Calculated properties

When intermetallic Ce₂Mn₂Cu₉Zn₆ [R3̄m, rhombohedral] is calculated with PBE, the magnetic moment is 0.0 μB per atom. We ran r2SCAN+rVV10 on K₃BP₂ [I4/mmm, tetragonal] and found that its magnetic moment is 0.0 μB per atom.